Compound; Space group; System; Method; Result
Ba5SrZn6Ga2; #1; far pair; HISS; D(E) averaged from about 0.4 eV below to about 0.4 eV above E_F 0.672 states/eV per atom
TiTaRu6; P4/mmm; neutral C interstitial, 32-atom cell; DFT-r2SCAN; displacement d_max of the most displaced host atom 0.154 angstrom